Calculations on a 4-layer stack of InSe in AbbA CaaC AbbA BccB stacking (sites lettered from the bottom, anions in capitals) with optB86b-vdW (remark: not checked against measurements; sensitive to the choice of valence shells) yield an interlayer binding energy Eb per interface of 18.83 meV Å⁻².
With optB86b-vdW, we obtain for a parallel-oriented bilayer of GeI2 undergoing interlayer sliding from AbC AbC to AbC BcA order (sites lettered from the bottom, anions in capitals) (remark: not checked against measurements; sensitive to the choice of valence shells) an E_bind in the AbC AbC stacking of 16.51 meV Å⁻², a sliding barrier out of AbC AbC stacking of 18.91 meV per unit cell, a sliding barrier per unit area out of AbC AbC stacking of 1.229 meV Å⁻², a barrier to interlayer sliding from the AbC BcA stacking order of 14.39 meV per unit cell and a maximum restoring shear stress for interlayer sliding away from AbC AbC stacking of 250 MPa.